Relaxed structures from a DFT study of Sn at the coincidence interface of Cu(111) with two sheets of 2H-MoS2

They can include metastable forms and reference structures, such as a clean host or a free molecule. Learned potentials proposed many of the starting structures, and made any amorphous part.

A slab (Cu114Mo24S48Sn), relaxed in r2SCAN+rVV10 with the first 31 atoms held:
187
Lattice="-10.0695 4.3602 0 1.2587 -10.9005 0 0 0 34.94" pbc="T T F"
S -2.632 -4.004 15.807
S -2.005 -9.453 15.914
S -7.037 -7.276 15.914
S -3.888 -6.866 15.863
S -0.783 -6.52 15.862
S -8.925 -4.73 15.922
S -5.735 -4.347 15.862
S -7.665 -1.822 15.914
S -4.483 -1.485 15.863
S -1.377 -1.145 15.862
S -9.595 0.7 15.863
S -6.408 1.083 15.93
Cu -3.868 -6.247 18.131
Cu -1.297 -6.195 18.132
Cu -5.197 -4.064 18.132
Cu -2.632 -4.004 18.092
Cu -0.071 -3.953 18.131
Cu -3.956 -1.811 18.131
Cu -1.401 -1.752 18.132
Cu -2.593 -8.385 18.217
Cu -6.429 -6.229 18.224
Cu -8.876 -1.819 18.224
Cu -6.445 -1.847 18.217
Cu -7.65 0.378 18.24
Cu -5.176 0.36 18.24
Cu -2.66 0.397 18.224
Cu -6.398 2.511 18.24
Cu -8.927 2.581 18.217
Cu 1.121 -10.511 18.276
Cu -0.075 -8.361 18.276
Cu -7.684 -4.04 18.276
Sn -5.877 -3.502 4.416
S -3.682 -8.734 6.517
S -0.542 -8.38 6.508
S -8.718 -6.57 6.508
S -5.565 -6.201 6.513
S -2.412 -5.841 6.51
S -7.442 -3.636 6.49
S -4.322 -3.276 6.492
S -1.15 -2.928 6.509
S -9.328 -1.104 6.52
S -6.195 -0.743 6.5
S -3.064 -0.38 6.52
S -8.08 1.803 6.517
Mo -2.002 -9.462 8.072
Mo -7.032 -7.279 8.076
Mo -3.892 -6.917 8.077
Mo -0.734 -6.566 8.068
Mo -8.935 -4.755 8.062
Mo -5.773 -4.407 8.081
Mo -2.614 -4.025 8.064
Mo -7.641 -1.802 8.086
Mo -4.547 -1.444 8.087
Mo -1.376 -1.116 8.068
Mo -9.55 0.712 8.072
Mo -6.405 1.072 8.079
S -3.677 -8.734 9.636
S -0.528 -8.38 9.628
S -8.72 -6.556 9.628
S -2.412 -5.829 9.629
S -7.46 -3.65 9.617
S -4.303 -3.286 9.617
S -1.162 -2.929 9.629
S -9.343 -1.104 9.634
S -3.048 -0.377 9.634
S -8.086 1.804 9.636
S -5.566 -6.2 9.651
S -6.198 -0.729 9.659
S -3.911 -6.929 12.729
S -0.73 -6.566 12.73
S -5.8 -4.371 12.729
S -2.632 -4.005 12.681
S -4.524 -1.435 12.729
S -1.365 -1.078 12.73
S -9.53 0.71 12.728
S -2.006 -9.441 12.759
S -7.048 -7.285 12.759
S -8.925 -4.731 12.771
S -7.653 -1.828 12.759
S -6.408 1.083 12.765
Mo -3.686 -8.723 14.316
Mo -0.538 -8.362 14.321
Mo -8.715 -6.553 14.321
Mo -5.572 -6.181 14.294
Mo -2.429 -5.817 14.25
Mo -7.452 -3.638 14.321
Mo -4.303 -3.274 14.25
Mo -1.164 -2.923 14.25
Mo -9.346 -1.102 14.294
Mo -6.191 -0.732 14.315
Mo -3.047 -0.369 14.294
Mo -8.088 1.802 14.316
Cu -5.134 -6.909 20.229
Cu -2.609 -6.903 20.197
Cu -0.106 -6.898 20.249
Cu -6.402 -4.747 20.249
Cu -3.885 -4.742 20.153
Cu -1.371 -4.721 20.153
Cu -5.155 -2.578 20.197
Cu -2.646 -2.553 20.153
Cu -0.137 -2.534 20.197
Cu -8.937 -0.358 20.229
Cu -3.898 -0.387 20.229
Cu -1.392 -0.369 20.249
Cu -1.365 -9.09 20.275
Cu -7.675 -6.904 20.276
Cu -8.927 -4.732 20.317
Cu -7.671 -2.561 20.276
Cu -6.416 -0.384 20.253
Cu -7.677 1.822 20.253
Cu -5.137 1.81 20.253
Cu -2.632 -5.456 22.24
Cu -3.89 -3.289 22.24
Cu -1.384 -3.283 22.239
Cu -0.122 -9.834 22.318
Cu -3.881 -7.639 22.276
Cu -1.379 -7.639 22.289
Cu -7.659 -5.46 22.319
Cu -5.136 -5.458 22.272
Cu -0.13 -5.45 22.271
Cu -8.937 -3.274 22.319
Cu -6.407 -3.282 22.29
Cu -7.682 -1.095 22.292
Cu -5.156 -1.116 22.276
Cu -2.64 -1.12 22.27
Cu -0.12 -1.106 22.289
Cu -8.938 1.087 22.276
Cu -6.411 1.078 22.286
Cu -3.894 1.063 22.292
Cu -7.658 3.265 22.292
Cu -2.636 -8.383 24.338
Cu -6.401 -6.193 24.346
Cu -3.888 -6.194 24.327
Cu -1.383 -6.193 24.33
Cu -5.15 -4.014 24.33
Cu -2.637 -4.016 24.315
Cu -0.125 -4.01 24.327
Cu -8.94 -1.826 24.346
Cu -6.419 -1.834 24.339
Cu -3.898 -1.845 24.326
Cu -1.378 -1.842 24.33
Cu -5.158 0.337 24.338
Cu -2.64 0.331 24.345
Cu -7.676 0.35 24.338
Cu -8.925 2.528 24.339
Cu -6.406 2.525 24.338
Cu 1.144 -10.56 24.354
Cu -0.124 -8.379 24.354
Cu -7.672 -4.011 24.354
Cu -1.381 -9.113 26.391
Cu -7.668 -6.925 26.391
Cu -5.15 -6.927 26.385
Cu -2.637 -6.93 26.381
Cu -0.125 -6.925 26.388
Cu -8.932 -4.746 26.395
Cu -6.412 -4.744 26.388
Cu -3.896 -4.746 26.375
Cu -1.381 -4.744 26.375
Cu -7.678 -2.562 26.392
Cu -5.16 -2.566 26.382
Cu -2.64 -2.568 26.375
Cu -0.12 -2.563 26.381
Cu -8.936 -0.38 26.386
Cu -6.419 -0.385 26.387
Cu -3.901 -0.392 26.385
Cu -1.38 -0.39 26.388
Cu -7.671 1.797 26.387
Cu -5.155 1.79 26.387
Cu -0.124 -9.835 28.428
Cu -3.898 -7.654 28.424
Cu -1.384 -7.654 28.424
Cu -7.674 -5.472 28.428
Cu -5.155 -5.472 28.421
Cu -2.641 -5.473 28.416
Cu -0.127 -5.47 28.421
Cu -8.937 -3.291 28.428
Cu -6.418 -3.291 28.425
Cu -3.9 -3.293 28.416
Cu -1.384 -3.292 28.416
Cu -7.679 -1.11 28.426
Cu -5.161 -1.114 28.424
Cu -2.643 -1.116 28.421
Cu -0.123 -1.113 28.424
Cu -8.935 1.07 28.424
Cu -6.418 1.068 28.426
Cu -3.901 1.064 28.426
Cu -7.673 3.249 28.426

A slab (Cu114Mo24S48Sn), relaxed in r2SCAN+rVV10 with the first 31 atoms held:
187
Lattice="-10.0695 4.3602 0 1.2587 -10.9005 0 0 0 34.94" pbc="T T F"
S -2.632 -4.004 15.807
S -2.005 -9.453 15.914
S -7.037 -7.276 15.914
S -3.888 -6.866 15.863
S -0.783 -6.52 15.862
S -8.925 -4.73 15.922
S -5.735 -4.347 15.862
S -7.665 -1.822 15.914
S -4.483 -1.485 15.863
S -1.377 -1.145 15.862
S -9.595 0.7 15.863
S -6.408 1.083 15.93
Cu -3.868 -6.247 18.131
Cu -1.297 -6.195 18.132
Cu -5.197 -4.064 18.132
Cu -2.632 -4.004 18.092
Cu -0.071 -3.953 18.131
Cu -3.956 -1.811 18.131
Cu -1.401 -1.752 18.132
Cu -2.593 -8.385 18.217
Cu -6.429 -6.229 18.224
Cu -8.876 -1.819 18.224
Cu -6.445 -1.847 18.217
Cu -7.65 0.378 18.24
Cu -5.176 0.36 18.24
Cu -2.66 0.397 18.224
Cu -6.398 2.511 18.24
Cu -8.927 2.581 18.217
Cu 1.121 -10.511 18.276
Cu -0.075 -8.361 18.276
Cu -7.684 -4.04 18.276
Sn -3.969 0.919 4.419
S -3.685 -8.746 6.492
S -0.53 -8.361 6.512
S -8.704 -6.546 6.509
S -5.572 -6.172 6.509
S -2.418 -5.809 6.51
S -7.462 -3.64 6.517
S -4.321 -3.267 6.522
S -1.154 -2.92 6.509
S -9.347 -1.102 6.518
S -6.199 -0.734 6.5
S -3.071 -0.369 6.493
S -8.08 1.797 6.521
Mo -1.979 -9.436 8.081
Mo -7.028 -7.274 8.068
Mo -3.89 -6.892 8.064
Mo -0.746 -6.553 8.077
Mo -8.932 -4.731 8.076
Mo -5.783 -4.367 8.073
Mo -2.629 -3.994 8.07
Mo -7.667 -1.823 8.079
Mo -4.561 -1.456 8.087
Mo -1.355 -1.101 8.064
Mo -9.556 0.716 8.073
Mo -6.416 1.044 8.086
S -3.685 -8.725 9.617
S -8.712 -6.554 9.629
S -5.565 -6.184 9.629
S -2.429 -5.817 9.629
S -7.461 -3.645 9.636
S -4.314 -3.28 9.635
S -1.161 -2.908 9.629
S -9.35 -1.098 9.636
S -3.05 -0.375 9.617
S -8.09 1.809 9.634
S -0.53 -8.362 9.651
S -6.211 -0.742 9.66
S -3.911 -6.929 12.728
S -0.731 -6.565 12.73
S -5.8 -4.371 12.73
S -2.632 -4.004 12.681
S -4.524 -1.434 12.728
S -1.365 -1.077 12.73
S -9.53 0.71 12.728
S -2.007 -9.441 12.758
S -7.047 -7.284 12.759
S -8.925 -4.731 12.772
S -7.654 -1.828 12.759
S -6.408 1.083 12.765
Mo -3.686 -8.723 14.315
Mo -0.539 -8.362 14.321
Mo -8.715 -6.553 14.321
Mo -5.572 -6.182 14.294
Mo -2.429 -5.817 14.25
Mo -7.452 -3.638 14.321
Mo -4.302 -3.274 14.25
Mo -1.164 -2.923 14.25
Mo -9.346 -1.102 14.294
Mo -6.191 -0.731 14.315
Mo -3.047 -0.369 14.294
Mo -8.087 1.802 14.316
Cu -5.134 -6.909 20.229
Cu -2.609 -6.903 20.197
Cu -0.106 -6.898 20.249
Cu -6.402 -4.747 20.249
Cu -3.885 -4.742 20.153
Cu -1.371 -4.721 20.153
Cu -5.155 -2.578 20.197
Cu -2.646 -2.553 20.153
Cu -0.137 -2.534 20.197
Cu -8.937 -0.358 20.229
Cu -3.898 -0.387 20.229
Cu -1.392 -0.369 20.249
Cu -1.365 -9.089 20.275
Cu -7.675 -6.904 20.276
Cu -8.927 -4.732 20.317
Cu -7.671 -2.561 20.276
Cu -6.416 -0.384 20.253
Cu -7.677 1.822 20.253
Cu -5.137 1.81 20.253
Cu -2.632 -5.456 22.24
Cu -3.89 -3.289 22.24
Cu -1.384 -3.283 22.239
Cu -0.122 -9.834 22.318
Cu -3.881 -7.639 22.276
Cu -1.379 -7.639 22.289
Cu -7.659 -5.46 22.319
Cu -5.136 -5.458 22.272
Cu -0.13 -5.45 22.271
Cu -8.937 -3.274 22.318
Cu -6.407 -3.282 22.29
Cu -7.682 -1.095 22.292
Cu -5.156 -1.116 22.276
Cu -2.64 -1.12 22.27
Cu -0.12 -1.106 22.288
Cu -8.938 1.087 22.276
Cu -6.411 1.078 22.286
Cu -3.894 1.064 22.292
Cu -7.658 3.265 22.292
Cu -2.636 -8.383 24.338
Cu -6.401 -6.193 24.346
Cu -3.888 -6.195 24.327
Cu -1.383 -6.193 24.33
Cu -5.15 -4.014 24.33
Cu -2.637 -4.016 24.315
Cu -0.125 -4.01 24.327
Cu -8.94 -1.826 24.346
Cu -6.419 -1.834 24.339
Cu -3.898 -1.845 24.326
Cu -1.378 -1.842 24.329
Cu -5.158 0.337 24.337
Cu -2.64 0.331 24.345
Cu -7.676 0.35 24.338
Cu -8.925 2.528 24.339
Cu -6.406 2.525 24.338
Cu 1.144 -10.56 24.354
Cu -0.124 -8.379 24.354
Cu -7.672 -4.01 24.354
Cu -1.381 -9.113 26.39
Cu -7.668 -6.925 26.391
Cu -5.15 -6.927 26.385
Cu -2.637 -6.93 26.381
Cu -0.125 -6.925 26.388
Cu -8.932 -4.746 26.395
Cu -6.412 -4.744 26.388
Cu -3.896 -4.746 26.375
Cu -1.381 -4.744 26.375
Cu -7.678 -2.562 26.391
Cu -5.16 -2.566 26.381
Cu -2.64 -2.568 26.375
Cu -0.12 -2.563 26.381
Cu -8.935 -0.38 26.386
Cu -6.419 -0.385 26.387
Cu -3.901 -0.392 26.385
Cu -1.379 -0.39 26.387
Cu -7.671 1.797 26.387
Cu -5.155 1.789 26.387
Cu -0.124 -9.835 28.428
Cu -3.898 -7.654 28.423
Cu -1.384 -7.654 28.424
Cu -7.674 -5.472 28.428
Cu -5.155 -5.472 28.421
Cu -2.641 -5.473 28.415
Cu -0.127 -5.47 28.421
Cu -8.937 -3.291 28.428
Cu -6.418 -3.291 28.425
Cu -3.9 -3.293 28.416
Cu -1.383 -3.292 28.416
Cu -7.679 -1.11 28.426
Cu -5.161 -1.114 28.424
Cu -2.643 -1.116 28.421
Cu -0.123 -1.113 28.424
Cu -8.935 1.07 28.424
Cu -6.418 1.068 28.425
Cu -3.901 1.064 28.426
Cu -7.672 3.249 28.426

A slab (Cu113Mo24S48Sn), relaxed in r2SCAN+rVV10 with the first 31 atoms held:
186
Lattice="-10.0695 4.3602 0 1.2587 -10.9005 0 0 0 34.94" pbc="T T F"
S -2.632 -4.004 15.807
S -2.005 -9.453 15.914
S -7.037 -7.276 15.914
S -3.888 -6.866 15.863
S -0.783 -6.52 15.862
S -8.925 -4.73 15.922
S -5.735 -4.347 15.862
S -7.665 -1.822 15.914
S -4.483 -1.485 15.863
S -1.377 -1.145 15.862
S -9.595 0.7 15.863
S -6.408 1.083 15.93
Cu -3.868 -6.247 18.131
Cu -1.297 -6.195 18.132
Cu -5.197 -4.064 18.132
Cu -2.632 -4.004 18.092
Cu -0.071 -3.953 18.131
Cu -3.956 -1.811 18.131
Cu -1.401 -1.752 18.132
Cu -2.593 -8.385 18.217
Cu -6.429 -6.229 18.224
Cu -8.876 -1.819 18.224
Cu -6.445 -1.847 18.217
Cu -7.65 0.378 18.24
Cu -5.176 0.36 18.24
Cu -2.66 0.397 18.224
Cu -6.398 2.511 18.24
Cu -8.927 2.581 18.217
Cu 1.121 -10.511 18.276
Cu -0.075 -8.361 18.276
Cu -7.684 -4.04 18.276
Sn -2.732 -3.136 4.417
S -3.676 -8.733 6.517
S -0.537 -8.37 6.517
S -8.73 -6.556 6.52
S -5.573 -6.205 6.509
S -2.42 -5.836 6.513
S -7.466 -3.656 6.508
S -4.297 -3.271 6.492
S -1.178 -2.911 6.491
S -9.336 -1.117 6.509
S -6.183 -0.739 6.52
S -3.05 -0.379 6.5
S -8.074 1.797 6.508
Mo -2.001 -9.464 8.079
Mo -7.041 -7.292 8.067
Mo -3.888 -6.915 8.076
Mo -0.746 -6.553 8.076
Mo -8.927 -4.738 8.072
Mo -5.791 -4.39 8.062
Mo -2.628 -4.043 8.081
Mo -7.659 -1.841 8.067
Mo -4.495 -1.437 8.087
Mo -1.402 -1.08 8.086
Mo -9.538 0.7 8.062
Mo -6.405 1.077 8.072
S -3.683 -8.733 9.635
S -0.531 -8.369 9.636
S -8.714 -6.553 9.633
S -5.576 -6.193 9.628
S -7.453 -3.654 9.628
S -4.315 -3.286 9.617
S -1.157 -2.921 9.616
S -9.336 -1.104 9.628
S -6.199 -0.739 9.633
S -8.087 1.796 9.628
S -2.42 -5.836 9.651
S -3.052 -0.365 9.66
S -3.911 -6.929 12.728
S -0.73 -6.565 12.73
S -5.8 -4.371 12.73
S -2.632 -4.004 12.68
S -4.525 -1.435 12.728
S -1.365 -1.078 12.731
S -9.53 0.71 12.728
S -2.006 -9.441 12.759
S -7.047 -7.285 12.759
S -8.925 -4.731 12.772
S -7.653 -1.828 12.758
S -6.408 1.082 12.765
Mo -2.429 -5.816 14.25
Mo -3.687 -8.723 14.316
Mo -0.538 -8.361 14.321
Mo -8.715 -6.553 14.322
Mo -5.572 -6.182 14.294
Mo -7.452 -3.638 14.321
Mo -4.302 -3.274 14.25
Mo -1.164 -2.923 14.25
Mo -9.346 -1.102 14.294
Mo -6.191 -0.732 14.315
Mo -3.047 -0.369 14.294
Mo -8.087 1.802 14.316
Cu -5.135 -6.909 20.23
Cu -2.61 -6.902 20.2
Cu -0.107 -6.899 20.25
Cu -6.401 -4.747 20.248
Cu -3.884 -4.742 20.155
Cu -1.371 -4.722 20.155
Cu -5.154 -2.578 20.197
Cu -2.646 -2.554 20.153
Cu -0.138 -2.536 20.196
Cu -8.939 -0.359 20.228
Cu -3.899 -0.386 20.228
Cu -1.393 -0.369 20.247
Cu -1.366 -9.088 20.275
Cu -7.676 -6.905 20.273
Cu -8.926 -4.732 20.316
Cu -7.67 -2.562 20.274
Cu -6.416 -0.384 20.252
Cu -7.678 1.821 20.252
Cu -5.137 1.811 20.253
Cu -2.632 -5.456 22.246
Cu -3.889 -3.29 22.242
Cu -1.386 -3.284 22.242
Cu -0.121 -9.832 22.314
Cu -3.882 -7.636 22.279
Cu -1.379 -7.637 22.292
Cu -7.658 -5.461 22.314
Cu -5.135 -5.459 22.275
Cu -0.132 -5.452 22.274
Cu -8.935 -3.275 22.316
Cu -6.405 -3.283 22.289
Cu -7.682 -1.097 22.29
Cu -5.155 -1.115 22.273
Cu -2.64 -1.118 22.268
Cu -0.122 -1.107 22.285
Cu -8.941 1.084 22.275
Cu -6.413 1.078 22.285
Cu -3.896 1.066 22.292
Cu -7.66 3.264 22.29
Cu 1.144 -10.56 24.344
Cu -2.637 -8.377 24.341
Cu -6.401 -6.196 24.343
Cu -3.886 -6.194 24.337
Cu -1.386 -6.193 24.341
Cu -7.667 -4.013 24.349
Cu -5.145 -4.016 24.332
Cu -2.638 -4.02 24.324
Cu -0.13 -4.014 24.328
Cu -8.94 -1.83 24.343
Cu -6.416 -1.833 24.335
Cu -3.896 -1.843 24.323
Cu -1.381 -1.842 24.327
Cu -7.679 0.347 24.334
Cu -5.159 0.34 24.334
Cu -2.64 0.335 24.34
Cu -8.929 2.525 24.332
Cu -6.409 2.526 24.335
Cu -0.122 -8.378 24.352
Cu -1.384 -9.109 26.382
Cu -7.67 -6.927 26.382
Cu -5.144 -6.921 26.384
Cu -2.638 -6.905 26.418
Cu -0.133 -6.921 26.386
Cu -3.877 -4.756 26.411
Cu -1.401 -4.754 26.408
Cu -8.929 -4.746 26.386
Cu -6.409 -4.742 26.378
Cu -7.677 -2.561 26.384
Cu -5.159 -2.568 26.372
Cu -2.641 -2.575 26.373
Cu -0.122 -2.565 26.372
Cu -8.941 -0.379 26.377
Cu -6.42 -0.384 26.384
Cu -3.903 -0.389 26.377
Cu -1.382 -0.385 26.379
Cu -7.673 1.796 26.38
Cu -5.154 1.795 26.379
Cu -0.122 -9.84 28.423
Cu -3.91 -7.67 28.395
Cu -1.373 -7.672 28.396
Cu -7.679 -5.47 28.423
Cu -5.175 -5.472 28.391
Cu -0.109 -5.471 28.39
Cu -8.936 -3.29 28.423
Cu -6.418 -3.291 28.418
Cu -3.909 -3.273 28.386
Cu -1.374 -3.272 28.385
Cu -7.676 -1.109 28.423
Cu -5.166 -1.108 28.421
Cu -2.645 -1.113 28.415
Cu -0.119 -1.107 28.419
Cu -8.937 1.072 28.418
Cu -6.421 1.064 28.423
Cu -3.901 1.065 28.42
Cu -7.673 3.248 28.421

A slab (Cu114Mo24S48Sn, net moment 1.9 μB), relaxed in r2SCAN+rVV10 with the first 31 atoms held:
187
Lattice="-10.0695 4.3602 0 1.2587 -10.9005 0 0 0 34.94" pbc="T T F"
S -2.632 -4.004 15.807
S -2.005 -9.453 15.914
S -7.037 -7.276 15.914
S -3.888 -6.866 15.863
S -0.783 -6.52 15.862
S -8.925 -4.73 15.922
S -5.735 -4.347 15.862
S -7.665 -1.822 15.914
S -4.483 -1.485 15.863
S -1.377 -1.145 15.862
S -9.595 0.7 15.863
S -6.408 1.083 15.93
Cu -3.868 -6.247 18.131
Cu -1.297 -6.195 18.132
Cu -5.197 -4.064 18.132
Cu -2.632 -4.004 18.092
Cu -0.071 -3.953 18.131
Cu -3.956 -1.811 18.131
Cu -1.401 -1.752 18.132
Cu -2.593 -8.385 18.217
Cu -6.429 -6.229 18.224
Cu -8.876 -1.819 18.224
Cu -6.445 -1.847 18.217
Cu -7.65 0.378 18.24
Cu -5.176 0.36 18.24
Cu -2.66 0.397 18.224
Cu -6.398 2.511 18.24
Cu -8.927 2.581 18.217
Cu 1.121 -10.511 18.276
Cu -0.075 -8.361 18.276
Cu -7.684 -4.04 18.276
Sn -3.684 -8.725 4.003
S -3.681 -8.728 6.531
S -0.536 -8.369 6.508
S -8.712 -6.55 6.511
S -5.565 -6.184 6.509
S -2.426 -5.821 6.51
S -7.457 -3.641 6.509
S -4.311 -3.273 6.512
S -1.164 -2.915 6.51
S -9.349 -1.101 6.511
S -6.201 -0.732 6.509
S -3.05 -0.368 6.509
S -8.085 1.805 6.509
Mo -1.98 -9.465 8.081
Mo -7.033 -7.277 8.068
Mo -3.894 -6.887 8.081
Mo -0.749 -6.552 8.069
Mo -8.924 -4.73 8.067
Mo -5.781 -4.368 8.068
Mo -2.63 -4.004 8.069
Mo -7.666 -1.827 8.067
Mo -4.521 -1.455 8.069
Mo -1.374 -1.1 8.068
Mo -9.556 0.72 8.068
Mo -6.429 1.067 8.081
S -3.681 -8.729 9.62
S -0.526 -8.363 9.634
S -8.714 -6.548 9.624
S -5.576 -6.179 9.635
S -2.418 -5.815 9.635
S -7.458 -3.641 9.626
S -4.312 -3.276 9.625
S -1.163 -2.914 9.627
S -9.346 -1.099 9.624
S -6.201 -0.743 9.634
S -3.048 -0.379 9.634
S -8.095 1.809 9.634
S -3.911 -6.929 12.728
S -0.73 -6.565 12.731
S -5.8 -4.371 12.731
S -2.632 -4.004 12.681
S -4.525 -1.435 12.729
S -1.365 -1.077 12.731
S -9.53 0.71 12.729
S -2.006 -9.441 12.759
S -7.047 -7.284 12.759
S -8.925 -4.731 12.772
S -7.653 -1.828 12.759
S -6.408 1.083 12.765
Mo -3.686 -8.723 14.316
Mo -0.539 -8.362 14.321
Mo -8.715 -6.553 14.322
Mo -5.572 -6.181 14.294
Mo -2.429 -5.817 14.25
Mo -7.452 -3.638 14.322
Mo -4.302 -3.274 14.251
Mo -1.164 -2.923 14.251
Mo -9.345 -1.102 14.294
Mo -6.191 -0.731 14.315
Mo -3.047 -0.369 14.294
Mo -8.087 1.802 14.316
Cu -5.134 -6.909 20.229
Cu -2.609 -6.903 20.197
Cu -0.106 -6.898 20.249
Cu -6.402 -4.747 20.249
Cu -3.885 -4.742 20.153
Cu -1.37 -4.721 20.153
Cu -5.155 -2.578 20.197
Cu -2.646 -2.553 20.153
Cu -0.137 -2.534 20.197
Cu -8.937 -0.358 20.229
Cu -3.898 -0.387 20.229
Cu -1.392 -0.369 20.249
Cu -1.365 -9.09 20.275
Cu -7.675 -6.904 20.276
Cu -8.927 -4.732 20.317
Cu -7.671 -2.561 20.276
Cu -6.416 -0.384 20.253
Cu -7.677 1.822 20.253
Cu -5.137 1.81 20.253
Cu -2.632 -5.456 22.24
Cu -3.89 -3.29 22.24
Cu -1.384 -3.283 22.239
Cu -0.122 -9.834 22.318
Cu -3.881 -7.639 22.276
Cu -1.379 -7.639 22.289
Cu -7.659 -5.46 22.319
Cu -5.136 -5.458 22.272
Cu -0.13 -5.45 22.271
Cu -8.937 -3.274 22.319
Cu -6.407 -3.282 22.29
Cu -7.682 -1.095 22.292
Cu -5.156 -1.116 22.276
Cu -2.64 -1.12 22.27
Cu -0.12 -1.106 22.289
Cu -8.938 1.087 22.276
Cu -6.411 1.078 22.286
Cu -3.894 1.063 22.292
Cu -7.658 3.265 22.292
Cu -2.636 -8.383 24.338
Cu -6.401 -6.193 24.346
Cu -3.888 -6.195 24.327
Cu -1.383 -6.193 24.33
Cu -5.15 -4.014 24.33
Cu -2.637 -4.016 24.315
Cu -0.125 -4.01 24.327
Cu -8.94 -1.826 24.346
Cu -6.419 -1.834 24.339
Cu -3.898 -1.845 24.326
Cu -1.378 -1.842 24.33
Cu -5.158 0.337 24.338
Cu -2.64 0.331 24.345
Cu -7.676 0.35 24.338
Cu -8.925 2.528 24.339
Cu -6.406 2.525 24.338
Cu 1.144 -10.56 24.354
Cu -0.124 -8.379 24.354
Cu -7.672 -4.011 24.354
Cu -1.381 -9.113 26.391
Cu -7.668 -6.925 26.391
Cu -5.15 -6.927 26.385
Cu -2.637 -6.93 26.381
Cu -0.125 -6.925 26.388
Cu -8.932 -4.746 26.395
Cu -6.412 -4.744 26.388
Cu -3.896 -4.746 26.375
Cu -1.381 -4.744 26.375
Cu -7.678 -2.562 26.392
Cu -5.16 -2.566 26.382
Cu -2.64 -2.568 26.375
Cu -0.12 -2.563 26.381
Cu -8.936 -0.38 26.386
Cu -6.419 -0.385 26.387
Cu -3.901 -0.392 26.385
Cu -1.38 -0.39 26.388
Cu -7.671 1.797 26.387
Cu -5.155 1.789 26.387
Cu -0.124 -9.835 28.428
Cu -3.898 -7.654 28.424
Cu -1.384 -7.654 28.424
Cu -7.674 -5.472 28.428
Cu -5.155 -5.472 28.421
Cu -2.641 -5.473 28.416
Cu -0.127 -5.47 28.421
Cu -8.937 -3.291 28.428
Cu -6.418 -3.291 28.425
Cu -3.9 -3.293 28.416
Cu -1.384 -3.292 28.416
Cu -7.679 -1.11 28.426
Cu -5.161 -1.114 28.424
Cu -2.643 -1.116 28.421
Cu -0.123 -1.113 28.424
Cu -8.935 1.07 28.424
Cu -6.418 1.068 28.426
Cu -3.901 1.064 28.426
Cu -7.673 3.249 28.426
